Simulation summary

Crystal & Symmetry & Method & E$_{f}$ [eV atom⁻¹] \\
\hline
C1 O1 Ti1 Zn1 & R3m, #160 & PBE & -0.8 \\